DFT results

According to HSE06, B19 PdTi (space group Pmma, no. 51) (-3.6% uniaxial deformation along [100]) has a density of electronic states g(E) within roughly 0.2 eV on either side of the Fermi level of 0.705 states/eV per atom, a mean carrier speed at the Fermi energy of 3.852 10⁵ m/s, an E(ε) − E(0) of 11.41 meV/atom and a σ_uniaxial (tensile > 0) of -6.779 GPa.